Computed values

amorphous InGaZnO4, O atom (bonded to 1 In, 1 Ga and 2 Zn; 3.01 Å from the defect) at an O vacancy holding one H (charge +1; as H on metal; the missing O was bonded to 1 In, 1 Ga and 1 Zn; nearest metals In at 1.9 Å, Ga at 2.3 Å, Zn at 2.4 Å, In at 2.8 Å and In at 3.4 Å)
functional: r2SCAN
remark: such values missed their lab check; a learned potential made the glass
¹⁷O NMR quadrupolar coupling parameter C_Q: -1.51 MHz
quadrupolar asymmetry parameter η_Q: 0.34